[r2SCAN] Zr5HfN3 [#65]: formation energy = -1.38 eV per atom
[HSE06] AgZnMn4Se8 [F-43m], temperature: 300 (remark: without scattering by electrons or spins, k-mesh untested; metallic, and in good metals electrons carry most of the heat; the lattice part leaves out scattering by electrons, so may be too high): lattice thermal conductivity in its best direction at 300 K by the Boltzmann equation in HSE06 = 1.73 W/(m K), mean lattice thermal conductivity with one isotope of each element at 300 K by the Boltzmann equation in HSE06 = 1.74 W/(m K), lattice thermal conductivity along a at 300 K by the Boltzmann equation in HSE06 = 1.73 W/(m K), lattice thermal conductivity along b at 300 K by the Boltzmann equation in HSE06 = 1.73 W/(m K), lattice thermal conductivity along c at 300 K by the Boltzmann equation in HSE06 = 1.73 W/(m K)